Compound  Space group  Case  Method  Remark  Result
CuZnBi  F-43m, no. 216  -  r²SCAN  -  cell parameter a 6.226 Å; density ρ 9.301 g/cm3; average nearest-neighbour interatomic distance 2.696 Å; shortest nearest-neighbor distance 2.696 Å
Rh8Sn  I4/mmm  (110) surface, 11.5 Å film  DFT-LDA  -  mean density of states in a window of roughly ±0.2 eV centred on E$_{F}$ 1.576 states/eV per atom
Ti$_{3}$NSe  Cmcm, no. 63  Br incorporated on the Se sublattice (BrSe), 1 in 6  DFT-LDA  -  mean density of states in a window of roughly ±0.4 eV centred on E$_{F}$ 0.651 states/eV per atom
(100)-oriented ordered Rb$_{0.5}$K$_{0.5}$SbS$_{2}$ surface  C2, no. 5  19.0 Å film  TASK  -  VBM depth below vacuum 4.85 eV
GdPd$_{2}$O$_{4}$  I4$_{1}$/a, no. 88  -  HSE  -  largest atomic spin magnetic moment 6.942 μB
TiPtGe2  Pmc21  (010) surface, 19.3 Å film  PET-OMat-S (machine-learned potential)  -  specific surface energy 1.22 J m-2
Fe$_{3}$Co$_{2}$  P4/mmm, no. 123  -  r²SCAN  -  heat of formation -0.20 eV per atom
CsKNa2Te2  P4mm  neutral Na vacancy, 24-atom cell, from the pure elements  MACE-MPA-0 (machine-learned potential)  -  defect formation energy 1.60 eV
(11-20)-oriented Mg$_{4}$IrPtAl$_{2}$ surface  P-6m2, no. 187  10.8 Å film  r2SCAN+SOC  -  calculated band gap E$_{g}$ 0.00 eV
Hf$_{4}$Zr$_{3}$C$_{2}$N$_{5}$  Cm, no. 8  B incorporated on the C sublattice (BC) (next to 3 Hf and 3 Zr), 1 in 6  HSE  -  mean density of states in a window of roughly ±0.4 eV centred on E$_{F}$ 0.216 states/eV per atom
Ti$_{2}$NbRu$_{6}$Al$_{3}$  P-3m1, no. 164  Mn incorporated on the Nb sublattice (MnNb), 1 in 4  r²SCAN  doubtful  cell spin magnetic moment 2.289 μB
ZrPd$_{2}$Sb  P6$_{3}$/mmc, no. 194  Ga incorporated on the Sb sublattice (GaSb), 1 in 8  vdW-DF3-opt2  -  substitution energy E$_{sub}$ -0.40 eV
Rh2Co3Ni  P3m1  -  SevenNet-0 (machine-learned potential)  -  heat of formation 0.06 eV per atom
MnFe5  P6/mmm  -  PET-OMat-S (machine-learned potential)  -  heat of formation 0.16 eV per atom
ordered CaIrGe$_{0.5}$Si$_{0.5}$  P4mm, no. 99  neutral H interstitial ($\mathrm{H_{i}}$), 24-atom cell, from the pure elements  r²SCAN  -  defect formation energy -0.48 eV
(100)-oriented ScGeSe surface  P4/nmm, no. 129  11.0 Å film  r2SCAN+rVV10  -  specific surface energy 1.27 J m-2
CsAg2BrCl2  Cmcm  -  GGA-PBEsol  -  heat of formation -0.96 eV per atom
Hf$_{2}$MoPd  P4/mmm, no. 123  Pb incorporated on the Mo sublattice (PbMo), 1 in 8  r²SCAN  -  substitution energy E$_{sub}$ 0.87 eV
SiTe2  Ibam  -  rev-vdW-DF2  -  heat of formation 0.03 eV per atom
wolframite-type magnesium molybdate  P2/c, no. 13  Pd incorporated on the Mo sublattice (PdMo), 1 in 4  HSE  -  substitution energy E$_{sub}$ 9.46 eV
ordered InAs$_{0.75}$Sb$_{0.25}$  P-4m2, no. 115  S incorporated on the As sublattice (SAs) (site 2 of 2), 1 in 12  r²SCAN  doubtful  substitution energy E$_{sub}$ -0.30 eV
Sr$_{2}$SbAsO$_{6}$  C2/m, no. 12  -  LAK  doubtful: it includes the strain energy of another functional's geometry  SrSbO$_{3}$–SrAsO$_{3}$ mixing energy (C2/m endmembers as reference) -22.90 meV atom⁻¹
NbVP$_{8}$  C2, no. 5  -  PET-OMAD-S (machine-learned potential)  -  VRH shear modulus G 77.80 GPa; Young's modulus (Voigt–Reuss–Hill average) 192.6 GPa; maximum zone-centre vibrational frequency of the computational cell 491.4 cm^-1; VP$_{4}$–NbP$_{4}$ mixing energy (C2/c endmembers as reference) 14.90 meV atom⁻¹; Hill-averaged Poisson ratio 0.238; longitudinal acoustic velocity (polycrystalline average) 7.504 km/s
WPO$_{5}$  C2/c, no. 15  Sb incorporated on the P sublattice (SbP), 1 in 4  r2SCAN+SOC  -  substitution energy E$_{sub}$ 3.23 eV
Ba2SrGe6  Immm  K substituting for Sr, 1 in 4  HSE  -  mean density of states in a window of roughly ±0.4 eV centred on E$_{F}$ 0.219 states/eV per atom
La2YScO6  R3  -  HSE  -  elastic-constant Debye temperature T$_{D}$ 410.4 K
(100)-oriented YRh$_{2}$Ga$_{2}$ surface  P4/nmm, no. 129  8.4 Å film  PET-OMAD-S (machine-learned potential)  -  specific surface energy 1.37 J m-2
(10-11)-oriented Ti$_{2}$V$_{2}$W$_{3}$ surface  R-3m, no. 166  11.2 Å film  r²SCAN  -  WF 3.65 eV
Nb$_{3}$TiC$_{2}$Ge$_{2}$  P3m1, no. 156  -  GGA-PBEsol  without LO-TO splitting  highest optical phonon frequency at Γ 652 cm^-1
MnAlSi  Pnma  In substituting for Al, 1 in 8  r²SCAN  -  calculated widest band gap in the vicinity of the Fermi level 0.710 eV; calculated highest occupied to lowest unoccupied eigenvalue gap 0.710 eV
BaCu2InSe2S2  Fmm2  -  N12  -  calculated band gap E$_{g}$ 0.00 eV
Zn$_{3}$Ga$_{2}$Ge$_{3}$N$_{8}$  P-4, no. 81  P incorporated on the N sublattice (PN) (next to 1 Ga, 2 Ge and 1 Zn), 1 in 16  SevenNet-0 (machine-learned potential)  -  substitution energy E$_{sub}$ 2.43 eV